ZrHfO4 in Pc, no. 7, F(O)–W(Hf) complex, polar orthorhombic phase, Hf and Zr in alternate (001) planes, charge -1, spin 1, on the O site with 2 Hf and 1 Zr at a mean 2.11 Å, about C1 symmetry, nucleus: Hf with 7 O at 2.06 to 2.21 Å, 3.18 Å from the atom with the most spin by DFT-HSE06 (remark: hardly checked against measurements for such a metal; the isotropic part lacks core polarization) => smallest-magnitude principal value of the ¹⁷⁷Hf hyperfine tensor 1.18 MHz, intermediate-magnitude principal value of the ¹⁷⁷Hf hyperfine tensor 1.58 MHz, ¹⁷⁷Hf HFC principal value A_ii (greatest in magnitude) 2.98 MHz
monoclinic HfO2 in P21/c, no. 14, N(O)–Li(i) complex, charge +1, spin 1/2, on the O site with 3 Hf at a mean 2.08 Å, about C1 symmetry, nucleus: Hf with 6 O at 2.05 to 2.24 Å and 1 N at 2.14 Å, 2.14 Å from the atom with the most spin by DFT-HSE06 (remark: this charge is never the stable one; the isotropic part lacks core polarization) => smallest-magnitude principal value of the ¹⁷⁷Hf hyperfine tensor -8.98 MHz, intermediate-magnitude principal value of the ¹⁷⁷Hf hyperfine tensor -13.2 MHz, ¹⁷⁷Hf HFC principal value A_ii (greatest in magnitude) -14.3 MHz